Relaxed structures from a DFT study of Mo on B's site in Al7BN8 (Cm)

They can include metastable forms and reference structures, such as a clean host or a free molecule. Learned potentials proposed many of the starting structures, and made any amorphous part.

A periodic cell (Al42B5MoN48, charge -1, net moment 4 μB), relaxed in DD-RSH-CAM:
96
Lattice="9.7657 0 0.0055 4.8829 -9.1373 0.0027 -0.0177 0 -10.5579" pbc="T T T"
Al 5.008 -0.006 -10.551
Al 5 -6.082 -10.542
N 12.896 -6.091 -10.535
N 8.013 -3.058 -10.538
Al 9.883 -3.067 -10.539
N 3.127 -0.006 -10.544
Al 7.366 -7.593 -9.712
N 10.421 -7.598 -9.694
Al 12.272 -7.594 -9.676
Al 2.483 -1.558 -9.716
N 5.538 -1.551 -9.698
Al 7.388 -1.555 -9.679
N 5.473 -7.629 -9.641
Al 2.48 -4.615 -9.636
N 10.358 -4.609 -9.622
N 5.475 -4.541 -9.625
Al 7.362 -4.534 -9.634
N 10.358 -1.519 -9.639
N 8.083 -7.246 -8.069
N 3.201 -1.906 -8.073
Al 4.884 -7.6 -7.862
Al 9.897 -7.523 -7.925
Al 5.015 -1.628 -7.929
Al 9.768 -1.55 -7.861
N 12.723 -7.507 -7.803
N 3.019 -4.806 -7.783
Al 4.928 -4.592 -7.849
Al 9.81 -4.558 -7.846
N 7.901 -4.344 -7.78
N 7.842 -1.642 -7.807
Mo 2.697 -0.011 -7.077
N 5.529 -6.101 -6.999
N 10.611 -6.069 -6.991
B 12.214 -6.101 -7.008
Al 7.371 -5.985 -6.989
Al 2.488 -3.166 -6.992
N 5.728 -3.08 -6.994
B 7.331 -3.05 -7.01
N 10.413 -3.05 -6.997
N 0.548 -0.006 -7.022
N 5.343 -0.007 -7
Al 7.308 -0.007 -6.974
N 12.761 -6.108 -5.391
N 7.879 -3.042 -5.394
Al 4.885 -6.104 -5.279
N 8.009 -6.089 -5.251
Al 9.891 -6.094 -5.253
N 3.126 -3.061 -5.254
Al 5.008 -3.055 -5.256
Al 9.768 -3.046 -5.276
Al 0.065 -0.007 -5.248
N 7.938 -0.006 -5.239
Al 4.912 -0.007 -5.148
N 3.102 -0.005 -4.881
Al 2.502 -4.561 -4.371
N 5.504 -4.603 -4.363
Al 7.384 -4.589 -4.368
N 10.387 -4.546 -4.36
N 5.474 -7.598 -4.345
N 10.416 -7.603 -4.329
Al 12.272 -7.635 -4.342
Al 7.366 -7.549 -4.277
Al 2.484 -1.6 -4.28
N 10.358 -1.552 -4.342
N 5.534 -1.546 -4.332
Al 7.39 -1.516 -4.345
Al 4.961 -7.629 -2.565
Al 9.839 -7.589 -2.568
Al 4.964 -4.569 -2.588
Al 9.845 -4.58 -2.585
Al 4.956 -1.56 -2.571
Al 9.845 -1.52 -2.562
N 12.813 -7.755 -2.499
N 7.919 -7.425 -2.457
N 7.931 -4.673 -2.539
N 3.049 -4.474 -2.54
N 3.037 -1.723 -2.462
N 7.932 -1.395 -2.502
N 5.708 -0.005 -1.752
N 5.706 -6.088 -1.736
B 7.36 -6.083 -1.708
N 10.438 -6.082 -1.712
Al 12.274 -6.097 -1.698
B 2.478 -3.072 -1.71
N 5.555 -3.067 -1.715
Al 7.391 -3.053 -1.701
N 10.59 -3.061 -1.733
N 0.682 -0.006 -1.719
Al 2.521 -0.006 -1.722
B 7.354 -0.006 -1.725
N 7.857 -6.05 -0.181
N 2.975 -3.102 -0.185
N 7.898 -0.006 -0.14
Al 9.757 -6.096 -0.004
Al 4.875 -3.054 -0.007
Al 0.026 -0.006 0

A periodic cell (Al42B5MoN48, charge -3, net moment 2 μB), relaxed in DD-RSH-CAM with forces of up to 0.18 eV/Å left:
96
Lattice="9.7657 0 0.0055 4.8829 -9.1373 0.0027 -0.0177 0 -10.5579" pbc="T T T"
N 7.973 -9.128 -10.497
N 7.983 -3.059 -10.52
Al 9.857 -3.04 -10.53
Al 4.974 -0.016 -10.536
Al 7.337 -7.556 -9.736
N 10.405 -7.592 -9.716
Al 12.264 -7.59 -9.743
Al 2.471 -4.612 -9.702
N 5.506 -1.556 -9.664
N 5.459 -7.612 -9.646
N 10.346 -4.593 -9.642
N 5.473 -4.545 -9.626
Al 7.355 -4.539 -9.63
Al 7.364 -1.566 -9.633
Al 2.463 -1.536 -9.634
N 10.34 -1.502 -9.614
N 8.061 -7.246 -8.078
N 3.167 -1.832 -7.961
Al 4.867 -7.586 -7.861
Al 9.91 -7.511 -7.945
N 12.712 -7.511 -7.884
N 3.007 -4.769 -7.865
Al 4.911 -4.587 -7.852
Al 9.808 -4.538 -7.861
Al 4.985 -1.6 -7.892
N 7.897 -4.341 -7.778
N 7.842 -1.639 -7.772
Al 9.779 -1.515 -7.831
Mo 7.718 -9.006 -7.061
B 12.214 -6.087 -7.077
N 5.439 -9.108 -7.015
N 10.256 -9.119 -6.993
Al 12.207 -9.104 -6.952
N 5.512 -6.085 -6.985
Al 7.347 -5.958 -6.98
N 10.58 -6.05 -7.037
Al 2.486 -3.181 -6.962
N 5.717 -3.07 -6.987
B 7.328 -3.03 -6.989
N 10.408 -3.04 -6.99
N 12.718 -6.113 -5.618
N 7.879 -3.04 -5.39
N 8.008 -6.11 -5.256
Al 9.91 -6.102 -5.263
Al 9.775 -3.058 -5.261
Al 4.951 -9.135 -5.249
N 12.819 -9.098 -5.205
Al 4.814 -6.105 -5.233
N 3.112 -3.118 -5.214
Al 4.991 -3.06 -5.242
Al 9.797 -9.135 -5.144
N 3.092 -0.064 -4.911
N 5.493 -7.614 -4.352
N 5.516 -4.591 -4.366
Al 7.383 -4.599 -4.358
N 10.391 -4.559 -4.361
Al 7.366 -7.586 -4.271
N 10.418 -7.605 -4.33
Al 12.322 -7.5 -4.265
Al 2.555 -4.707 -4.28
Al 2.473 -1.64 -4.251
N 10.345 -1.555 -4.334
N 5.526 -1.545 -4.327
Al 7.386 -1.489 -4.335
Al 4.855 -7.577 -2.592
Al 9.872 -7.602 -2.562
Al 4.857 -4.621 -2.608
Al 9.876 -4.569 -2.582
Al 4.932 -1.578 -2.56
Al 9.813 -1.497 -2.552
N 7.938 -7.439 -2.457
N 7.943 -4.695 -2.532
N 7.909 -1.468 -2.492
N 12.743 -7.97 -2.398
N 2.973 -4.237 -2.418
N 3.019 -1.643 -2.431
Al 12.34 -6.091 -1.907
N 5.534 -9.107 -1.717
Al 7.373 -9.111 -1.696
N 5.737 -6.088 -1.728
B 7.362 -6.072 -1.718
N 10.463 -6.081 -1.732
N 5.528 -3.099 -1.716
Al 7.365 -3.093 -1.698
B 2.467 -2.996 -1.672
N 10.547 -3.013 -1.707
N 5.667 -0.052 -1.72
B 7.334 -0.08 -1.693
N 7.876 -6.038 -0.182
N 12.899 -6.085 -0.067
N 2.963 -3.036 -0.113
N 7.878 -0.057 -0.092
Al 4.885 -9.135 0.003
Al 4.995 -6.075 -0.008
Al 9.779 -6.084 -0.037
Al 4.859 -3.054 -0.006

A periodic cell (Al42B5MoN48, charge -3, net moment 4 μB), relaxed in DD-RSH-CAM:
96
Lattice="9.7657 0 0.0055 4.8829 -9.1373 0.0027 -0.0177 0 -10.5579" pbc="T T T"
N 7.983 -9.128 -10.516
N 7.985 -3.062 -10.519
Al 9.857 -3.045 -10.535
Al 4.98 -0.015 -10.545
Al 7.354 -7.573 -9.707
N 10.405 -7.597 -9.713
Al 12.263 -7.592 -9.742
Al 2.472 -4.612 -9.704
N 5.512 -1.555 -9.672
Al 2.467 -1.534 -9.665
N 5.465 -7.617 -9.639
N 10.346 -4.595 -9.641
N 5.473 -4.545 -9.623
Al 7.356 -4.543 -9.625
Al 7.365 -1.566 -9.645
N 10.339 -1.506 -9.618
N 8.066 -7.236 -8.063
N 3.179 -1.872 -8.011
Al 4.862 -7.582 -7.863
Al 9.888 -7.512 -7.942
N 12.712 -7.519 -7.881
N 3.007 -4.782 -7.866
Al 9.803 -4.551 -7.86
Al 4.997 -1.616 -7.901
Al 4.913 -4.595 -7.85
N 7.893 -4.34 -7.771
N 7.827 -1.639 -7.776
Al 9.753 -1.542 -7.843
Mo 7.553 -9.107 -7.052
B 12.216 -6.088 -7.073
N 5.406 -9.13 -7.014
N 10.223 -9.125 -6.994
Al 12.192 -9.105 -6.955
N 5.515 -6.092 -6.979
N 10.583 -6.056 -7.033
Al 7.356 -5.979 -6.968
Al 2.488 -3.19 -6.971
N 5.717 -3.075 -6.985
B 7.327 -3.038 -6.991
N 10.407 -3.047 -6.994
N 12.722 -6.107 -5.618
N 7.884 -3.031 -5.388
Al 9.918 -6.088 -5.259
Al 9.782 -3.051 -5.261
Al 4.928 -9.133 -5.234
N 12.807 -9.093 -5.209
Al 4.816 -6.1 -5.23
N 8.02 -6.086 -5.244
N 3.116 -3.105 -5.224
Al 4.993 -3.058 -5.242
Al 9.815 -9.128 -5.131
N 3.115 -0.018 -4.88
N 5.492 -7.612 -4.353
N 5.519 -4.586 -4.365
Al 7.387 -4.586 -4.353
N 10.401 -4.547 -4.357
Al 7.372 -7.556 -4.269
N 10.429 -7.592 -4.328
Al 12.328 -7.486 -4.259
Al 2.561 -4.698 -4.28
Al 2.486 -1.618 -4.261
N 5.528 -1.544 -4.325
Al 7.386 -1.489 -4.332
N 10.354 -1.544 -4.337
Al 4.859 -7.572 -2.59
Al 9.869 -7.596 -2.564
Al 4.863 -4.618 -2.607
Al 9.877 -4.565 -2.58
Al 4.932 -1.575 -2.559
Al 9.821 -1.495 -2.552
N 7.937 -7.422 -2.452
N 7.946 -4.689 -2.526
N 7.915 -1.466 -2.493
N 12.75 -7.969 -2.397
N 2.98 -4.237 -2.424
N 3.019 -1.642 -2.437
Al 12.344 -6.089 -1.904
N 5.538 -9.102 -1.719
Al 7.378 -9.101 -1.706
N 5.737 -6.084 -1.724
B 7.367 -6.072 -1.708
N 10.466 -6.078 -1.73
N 5.53 -3.096 -1.716
Al 7.367 -3.091 -1.696
B 2.476 -2.997 -1.682
N 10.547 -3.012 -1.71
B 7.341 -0.074 -1.699
N 5.67 -0.048 -1.728
N 7.874 -6.043 -0.174
N 12.904 -6.087 -0.063
N 2.963 -3.038 -0.13
N 7.882 -0.056 -0.094
Al 4.89 -9.134 0.002
Al 5.001 -6.079 -0.003
Al 9.778 -6.088 -0.034
Al 4.86 -3.055 -0.007

A periodic cell (Al42B5MoN48, charge -2, net moment 1 μB), relaxed in DD-RSH-CAM with forces of up to 0.13 eV/Å left:
96
Lattice="9.7657 0 0.0055 4.8829 -9.1373 0.0027 -0.0177 0 -10.5579" pbc="T T T"
Al 4.997 -6.083 -10.538
N 12.891 -6.089 -10.536
N 8.008 -3.061 -10.538
Al 9.879 -3.069 -10.537
Al 5.002 -0.006 -10.538
Al 7.361 -7.606 -9.698
N 10.424 -7.602 -9.688
Al 12.274 -7.592 -9.66
Al 7.391 -1.557 -9.664
Al 2.476 -1.548 -9.71
N 5.542 -1.548 -9.693
N 5.471 -7.631 -9.648
Al 2.477 -4.609 -9.635
N 10.354 -4.611 -9.624
N 5.471 -4.539 -9.627
Al 7.359 -4.54 -9.631
N 10.353 -1.521 -9.646
N 8.086 -7.206 -8.093
N 3.205 -1.954 -8.109
Al 9.87 -7.562 -7.912
Al 4.989 -1.593 -7.919
Al 4.924 -7.622 -7.85
N 12.755 -7.502 -7.803
N 3.018 -4.81 -7.786
Al 4.924 -4.579 -7.85
Al 9.805 -4.574 -7.846
N 7.898 -4.343 -7.781
N 7.871 -1.651 -7.807
Al 9.805 -1.531 -7.849
N 5.528 -6.09 -6.999
N 10.614 -6.085 -6.998
B 12.218 -6.116 -7.014
Al 7.367 -5.983 -6.996
Al 2.483 -3.176 -7.006
N 5.73 -3.067 -7.002
N 10.411 -3.062 -6.998
B 7.334 -3.037 -7.017
N 0.577 -0.009 -7.013
Mo 2.93 -0.026 -7.048
N 5.453 -0.009 -7
Al 7.345 -0.008 -6.97
N 12.759 -6.108 -5.391
N 7.875 -3.039 -5.393
Al 4.88 -6.098 -5.283
N 7.997 -6.085 -5.25
Al 9.882 -6.112 -5.266
N 3.111 -3.056 -5.259
Al 4.998 -3.035 -5.27
Al 9.762 -3.049 -5.282
Al 0.1 -0.005 -5.261
Al 4.871 -0.004 -5.191
N 7.966 -0.005 -5.225
N 3.077 -0.002 -4.815
Al 2.489 -4.564 -4.379
N 5.49 -4.589 -4.367
Al 7.371 -4.581 -4.374
N 10.374 -4.556 -4.365
Al 7.382 -1.506 -4.352
N 5.465 -7.584 -4.339
N 10.409 -7.611 -4.334
Al 12.265 -7.642 -4.349
Al 7.352 -7.54 -4.264
Al 2.469 -1.603 -4.264
N 10.349 -1.564 -4.336
N 5.526 -1.535 -4.337
Al 4.949 -7.626 -2.567
Al 9.832 -7.595 -2.575
Al 4.953 -4.564 -2.59
Al 9.835 -4.585 -2.588
Al 4.95 -1.553 -2.578
Al 9.832 -1.522 -2.563
N 12.803 -7.754 -2.497
N 7.912 -7.412 -2.454
N 7.92 -4.669 -2.541
N 3.038 -4.477 -2.546
N 3.03 -1.732 -2.459
N 7.921 -1.394 -2.499
N 5.696 -6.083 -1.737
B 7.354 -6.075 -1.703
N 10.427 -6.085 -1.71
Al 12.263 -6.099 -1.696
B 2.471 -3.074 -1.708
N 5.544 -3.063 -1.714
N 10.579 -3.066 -1.735
Al 7.38 -3.049 -1.698
N 0.675 -0.005 -1.727
Al 2.516 -0.004 -1.736
N 5.704 -0.005 -1.746
B 7.344 -0.005 -1.715
N 7.851 -6.048 -0.183
N 2.969 -3.103 -0.191
N 7.9 -0.006 -0.138
Al 9.75 -6.107 0.006
Al 4.868 -3.044 0.002
Al 0.026 -0.006 -0.001
N 3.14 -0.006 -0.004

A periodic cell (Al42B5MoN48, charge -2, net moment 3 μB), relaxed in DD-RSH-CAM with forces of up to 0.19 eV/Å left:
96
Lattice="9.7657 0 0.0055 4.8829 -9.1373 0.0027 -0.0177 0 -10.5579" pbc="T T T"
Al 4.996 -6.082 -10.539
N 12.89 -6.087 -10.536
N 8.007 -3.062 -10.539
Al 9.879 -3.069 -10.537
Al 5.002 -0.007 -10.544
N 5.468 -7.629 -9.652
Al 7.364 -7.623 -9.678
N 10.43 -7.601 -9.697
Al 12.279 -7.594 -9.666
N 5.547 -1.55 -9.7
Al 7.396 -1.556 -9.669
Al 2.482 -1.529 -9.686
Al 2.479 -4.608 -9.628
N 10.355 -4.612 -9.624
N 5.473 -4.538 -9.627
Al 7.362 -4.542 -9.625
N 10.352 -1.522 -9.65
N 8.106 -7.181 -8.075
N 3.223 -1.97 -8.082
Al 4.91 -7.614 -7.863
Al 9.895 -7.541 -7.926
Al 4.919 -4.582 -7.851
Al 5.014 -1.61 -7.93
Al 9.792 -1.537 -7.86
N 12.742 -7.503 -7.8
N 3.016 -4.818 -7.777
Al 9.803 -4.57 -7.847
N 7.897 -4.334 -7.773
N 7.858 -1.648 -7.803
Mo 2.869 -0.013 -7.135
N 5.527 -6.092 -6.999
N 10.615 -6.076 -6.994
B 12.216 -6.112 -7.014
Al 7.367 -5.974 -6.983
Al 2.484 -3.176 -6.988
N 5.731 -3.075 -6.998
N 10.41 -3.058 -6.996
B 7.332 -3.039 -7.016
N 0.547 -0.007 -7.029
N 5.405 -0.006 -7.004
Al 7.331 -0.007 -6.975
N 12.761 -6.112 -5.385
N 7.878 -3.038 -5.388
Al 4.88 -6.099 -5.281
Al 9.888 -6.104 -5.261
Al 9.763 -3.05 -5.279
Al 5.004 -3.044 -5.265
Al 0.099 -0.006 -5.265
N 8.004 -6.08 -5.245
N 3.121 -3.068 -5.249
Al 4.866 -0.006 -5.183
N 7.958 -0.005 -5.236
N 3.093 -0.004 -4.784
Al 2.496 -4.568 -4.369
N 5.497 -4.594 -4.364
Al 7.378 -4.58 -4.365
N 10.382 -4.553 -4.36
Al 7.383 -1.506 -4.352
N 5.468 -7.588 -4.345
N 10.41 -7.61 -4.338
Al 12.265 -7.643 -4.348
Al 7.356 -7.543 -4.275
Al 2.475 -1.603 -4.279
N 10.352 -1.561 -4.343
N 5.528 -1.538 -4.341
Al 4.955 -7.629 -2.568
Al 9.826 -7.595 -2.579
Al 4.955 -4.566 -2.587
Al 9.837 -4.584 -2.585
Al 4.942 -1.553 -2.582
Al 9.838 -1.522 -2.566
N 12.806 -7.754 -2.499
N 7.909 -7.404 -2.455
N 7.924 -4.667 -2.535
N 3.042 -4.482 -2.538
N 3.026 -1.743 -2.458
N 7.924 -1.395 -2.501
N 5.705 -0.005 -1.75
N 5.694 -6.084 -1.735
B 7.356 -6.082 -1.696
N 10.425 -6.088 -1.71
Al 12.263 -6.099 -1.696
B 2.473 -3.069 -1.7
N 5.543 -3.061 -1.714
Al 7.38 -3.05 -1.698
N 10.578 -3.065 -1.733
N 0.681 -0.006 -1.73
Al 2.523 -0.005 -1.747
B 7.349 -0.006 -1.724
N 7.846 -6.056 -0.176
N 2.964 -3.096 -0.181
N 7.899 -0.007 -0.141
Al 9.745 -6.106 0.005
Al 4.863 -3.045 0.001
Al 0.028 -0.007 -0.005
N 3.147 -0.006 -0.015

A periodic cell (Al42B5MoN48, net moment 3 μB), relaxed in DD-RSH-CAM:
96
Lattice="9.7657 0 0.0055 4.8829 -9.1373 0.0027 -0.0177 0 -10.5579" pbc="T T T"
Al 4.999 -6.08 -10.542
N 12.897 -6.09 -10.54
Al 9.882 -3.059 -10.539
N 8.015 -3.048 -10.543
N 3.118 -0.001 -10.508
Al 5.007 -0.001 -10.541
Al 7.353 -7.575 -9.723
N 10.41 -7.587 -9.684
Al 12.271 -7.588 -9.674
Al 2.471 -1.564 -9.723
N 5.527 -1.552 -9.687
Al 7.387 -1.551 -9.677
N 5.478 -7.626 -9.638
Al 2.482 -4.621 -9.646
N 10.365 -4.599 -9.625
N 5.483 -4.539 -9.628
Al 7.365 -4.517 -9.643
N 10.361 -1.513 -9.635
N 8.053 -7.371 -7.993
N 3.171 -1.767 -7.995
Al 4.894 -7.607 -7.86
Al 9.928 -7.53 -7.914
Al 4.939 -4.597 -7.854
Al 9.823 -4.542 -7.851
Al 5.043 -1.61 -7.917
Al 9.778 -1.532 -7.858
N 12.734 -7.498 -7.802
N 3.029 -4.774 -7.795
N 7.912 -4.366 -7.791
N 7.85 -1.642 -7.804
Mo 7.694 -9.133 -7.084
N 5.534 -6.103 -6.999
N 10.607 -6.058 -6.994
B 12.217 -6.09 -6.997
Al 7.368 -5.973 -6.984
Al 2.485 -3.165 -6.988
N 5.725 -3.082 -6.998
B 7.334 -3.047 -7
N 10.417 -3.036 -6.996
N 0.612 -0.001 -7.015
N 5.378 -0.001 -6.996
Al 7.326 -0.001 -6.97
N 12.756 -6.094 -5.399
N 7.874 -3.044 -5.402
Al 4.882 -6.097 -5.278
N 8.003 -6.101 -5.253
Al 9.89 -6.09 -5.25
N 3.12 -3.038 -5.256
Al 5.007 -3.049 -5.253
Al 9.765 -3.042 -5.275
Al 0.08 -0.001 -5.249
Al 4.916 -0.001 -5.163
N 7.953 -0.001 -5.239
N 3.067 -0.001 -5.004
N 5.499 -4.597 -4.364
Al 7.38 -4.592 -4.367
Al 2.498 -4.547 -4.37
N 10.382 -4.542 -4.361
N 5.476 -7.591 -4.342
N 10.406 -7.606 -4.331
Al 12.27 -7.633 -4.346
Al 7.357 -7.55 -4.264
Al 2.474 -1.59 -4.266
N 5.524 -1.533 -4.334
Al 7.387 -1.506 -4.349
N 10.358 -1.548 -4.34
Al 4.957 -7.627 -2.563
Al 9.849 -7.589 -2.562
Al 4.965 -4.564 -2.587
Al 9.848 -4.575 -2.584
Al 4.967 -1.55 -2.565
Al 9.84 -1.512 -2.56
N 12.81 -7.747 -2.503
N 7.929 -7.446 -2.458
N 7.93 -4.685 -2.533
N 3.048 -4.454 -2.536
N 3.046 -1.692 -2.461
N 7.928 -1.391 -2.505
N 5.713 -6.086 -1.734
B 7.356 -6.071 -1.708
N 10.441 -6.076 -1.714
Al 12.276 -6.09 -1.703
B 2.474 -3.068 -1.711
N 5.558 -3.062 -1.717
N 10.597 -3.052 -1.731
Al 7.393 -3.049 -1.705
N 0.681 0 -1.714
Al 2.517 -0.001 -1.697
N 5.71 0 -1.74
B 7.351 -0.001 -1.72
N 7.869 -6.045 -0.16
N 2.987 -3.094 -0.163
N 7.892 -0.001 -0.134
Al 9.771 -6.083 -0.009
Al 4.888 -3.056 -0.012
Al 0.02 -0.001 0.001

A periodic cell (Al42B5MoN48, charge -4, net moment 3 μB), relaxed in DD-RSH-CAM with forces of up to 0.19 eV/Å left:
96
Lattice="9.7657 0 0.0055 4.8829 -9.1373 0.0027 -0.0177 0 -10.5579" pbc="T T T"
N 7.987 -9.125 -10.547
N 7.981 -3.069 -10.516
Al 9.856 -3.047 -10.532
Al 4.974 -0.015 -10.54
Al 7.349 -7.602 -9.675
N 10.414 -7.598 -9.716
Al 12.268 -7.589 -9.734
Al 2.47 -4.603 -9.696
N 5.518 -1.555 -9.676
N 5.456 -7.613 -9.649
Al 7.354 -4.555 -9.618
N 10.341 -4.6 -9.64
N 5.468 -4.542 -9.624
Al 7.37 -1.568 -9.637
Al 2.465 -1.5 -9.627
N 10.33 -1.51 -9.626
N 8.093 -7.153 -8.077
N 3.204 -1.946 -8.013
Al 4.881 -7.6 -7.861
Al 9.885 -7.524 -7.946
N 12.721 -7.515 -7.879
N 3.004 -4.795 -7.86
Al 9.794 -4.561 -7.857
Al 4.994 -1.606 -7.904
Al 4.907 -4.586 -7.849
N 7.888 -4.327 -7.764
N 7.839 -1.642 -7.775
Al 9.773 -1.526 -7.841
Mo 7.712 -9.109 -7.142
B 12.216 -6.1 -7.077
N 5.409 -9.13 -7.023
N 10.273 -9.127 -6.994
Al 12.213 -9.107 -6.951
N 5.511 -6.087 -6.981
N 10.59 -6.064 -7.034
Al 7.351 -5.966 -6.962
Al 2.485 -3.207 -6.96
N 5.722 -3.071 -6.985
N 10.405 -3.055 -6.994
B 7.328 -3.03 -6.993
N 12.721 -6.112 -5.612
N 7.883 -3.026 -5.382
Al 4.964 -9.133 -5.256
Al 9.913 -6.096 -5.264
Al 9.777 -3.054 -5.263
Al 9.771 -9.129 -5.156
N 12.826 -9.092 -5.2
Al 4.813 -6.099 -5.234
N 8.015 -6.076 -5.237
N 3.111 -3.118 -5.211
Al 4.989 -3.051 -5.247
N 3.104 -0.02 -4.813
N 5.487 -7.604 -4.354
N 5.515 -4.582 -4.365
N 10.396 -4.553 -4.357
Al 7.365 -7.559 -4.276
N 10.425 -7.599 -4.335
Al 12.323 -7.497 -4.266
Al 2.557 -4.704 -4.274
Al 7.383 -4.58 -4.349
Al 2.479 -1.617 -4.262
N 10.349 -1.553 -4.336
N 5.524 -1.54 -4.331
Al 7.382 -1.48 -4.336
Al 4.855 -7.569 -2.594
Al 9.86 -7.598 -2.572
Al 4.854 -4.617 -2.606
Al 9.872 -4.568 -2.58
Al 4.923 -1.571 -2.566
Al 9.815 -1.495 -2.555
N 7.929 -7.406 -2.454
N 7.943 -4.679 -2.525
N 7.908 -1.464 -2.491
N 12.743 -7.965 -2.397
N 2.971 -4.238 -2.415
N 3.012 -1.654 -2.436
Al 12.338 -6.09 -1.901
N 5.533 -9.103 -1.725
Al 7.376 -9.098 -1.726
N 5.731 -6.081 -1.726
B 7.363 -6.076 -1.702
N 10.458 -6.081 -1.728
N 5.522 -3.093 -1.716
Al 7.36 -3.088 -1.691
B 2.469 -2.991 -1.67
N 10.54 -3.014 -1.71
B 7.332 -0.075 -1.695
N 5.669 -0.048 -1.728
N 7.865 -6.051 -0.172
N 12.899 -6.081 -0.063
N 2.952 -3.027 -0.122
N 7.882 -0.056 -0.095
Al 4.89 -9.134 0.001
Al 5 -6.077 -0.004
Al 9.765 -6.096 -0.029
Al 4.848 -3.047 -0.003
